At the r2SCAN+rVV10 level, PbZrO<sub>3</sub>(100) (Pbam) on a CuAlTe<sub>2</sub>(110) (I-42d) substrate, fit 2 shows a work of separation of 0.764 J/m², a shortest distance across of 1.76 Å and an interface dipole of -0.894 eV. At the r2SCAN+rVV10 level, FeAl<sub>6</sub>(100) (Cmcm) on a ScNiBi(110) (F-43m) substrate shows a shortest distance across of 2.41 Å and an interface dipole of 0.0709 eV. According to r2SCAN+rVV10, I41/amd CaCrO4(110) on P-4m2 Si3Ge(210) [diamond structure (310)] has a work of separation of 1.11 J/m², a shortest distance across of 1.67 Å and an interface dipole of 0.432 eV. According to r2SCAN+rVV10 with HSE06 band edges, a film of ScAl<sub>3</sub>(100) (Pm-3m) on CuAlO<sub>2</sub>(01-12) (R-3m) (remark: this method failed a lab check: a barrier's change between two metals on one substrate) has an electron barrier of 1.58 eV and a hole barrier of 1.91 eV. According to r2SCAN+rVV10 with HSE06 band edges, the ScPdSb(100) (F-43m)/Ca<sub>4</sub>Al<sub>6</sub>O<sub>13</sub>(100) (I-43m) heterojunction has a valence offset (film less substrate) of 4.10 eV and a conduction offset (film less substrate) of -1.09 eV. According to DFT (r2SCAN), the interface between Ti<sub>5</sub>Si<sub>3</sub> and CdS(000-1) has an interface energy of -0.541 J/m². At the r2SCAN+rVV10 level, YSb(100) (Fm-3m) on a LaTe(100) (Fm-3m) substrate shows a work of separation of 1.40 J/m², a shortest distance across of 3.15 Å and a contact potential of 1.25 eV. According to r2SCAN+rVV10, Se(10-10) (P3<sub>1</sub>21) on a Cu<sub>2</sub>CdGeS<sub>4</sub>(110) (Pmn2<sub>1</sub>) substrate has a work of separation of 0.274 J/m², a shortest distance across of 2.80 Å and an interface dipole of -0.453 eV. At the r2SCAN+rVV10 level, Pm-3m LaPd3(100) on P42/ncm AuBr(001) (remark: this method failed a lab check: work of separation) shows a work of separation of 0.984 J/m². At the r2SCAN+rVV10 level, HfIr<sub>3</sub>(100) (Pm-3m) on a Sr<sub>3</sub>Sn<sub>2</sub>O<sub>7</sub>(100) (Cmcm) substrate shows a shortest distance across of 2.09 Å and an interface dipole of 3.53 eV. At the r2SCAN+rVV10 level, CrSb(10-10) (P6<sub>3</sub>/mmc) on a PbS(100) (Fm-3m) substrate (remark: this method failed a lab check: work of separation) shows a work of separation of 0.621 J/m². At the r2SCAN+rVV10 level, YB<sub>4</sub>(100) (P4/mbm) on a CaGeN<sub>2</sub>(110) (I-42d) substrate shows a shortest distance across of 1.41 Å and an interface dipole of 0.358 eV.